crystal	symmetry	method	computed Eg (direct) [eV]
MgCdZnS3	R3m	r2SCAN+rVV10	2.262
tetragonal potassium bismuth tungstate (KBiW2O8)	No. 82	HSE06 hybrid DFT	4.718